First-principles data

At the a photodiode's simulation (drift-diffusion, with HSE06's gap and AMSET on r2SCAN's bands) level, two-layer pseudowollastonite (CaSiO3) (C2/c) shows a QE (λ = 248 nm) of 0.00 %.

According to a photodiode's simulation (drift-diffusion, with HSE06's gap and AMSET on r2SCAN's bands), beta-hafnium oxyphosphate (wavelength: 248, thickness: 2000, diameter: 80, bias: 5, gap: HSE06, bands: semilocal) has a QE (λ = 248 nm) of 0.00 % and a bandwidth-efficiency product of 0.00 GHz.